Calculated properties

formula, space group, functional, modulus of elasticity in shear [GPa], Young's modulus of elasticity [GPa], observed
In1 Nb1 Nd2 O7, "Imma, no. 74", r2SCAN+rVV10, 87, 225, -
B1 Ir6 Ta2, "Fm-3m, no. 225", r2SCAN, 132, 349, -
Heusler Pd2MnSb, -, r2SCAN, 18, 52, -
In2 Sb4 Sn1 Zn1, "I-42m, no. 121", r2SCAN+rVV10, 24, 63, -
VWO5, P4/n, r2SCAN+U+rVV10, 36, 81, -
In1 N2 Ti1, "R-3m, no. 166", PBEsol, 103, 265, -
Ga1 S3 Sc4, "Cmmm, no. 65", r2SCAN, 57, 141, -
stannic oxide (SnO2), "Fd-3m, no. 227", r2SCAN, 15.5, 44, "SnO2 (P42/mnm): Young's modulus = 263 GPa (298 K); SnO2 (rutile, P42/mnm): shear modulus = 101.8 GPa"